DFT results

Crystal & Method & Bare plasma frequency from the r2SCAN functional, after any correction for spin-orbit effects [eV] \\
\hline
moncheite (platinum ditelluride) & the bands' velocities (r2SCAN, with PBEsol's spin-orbit correction) & 3.39 \\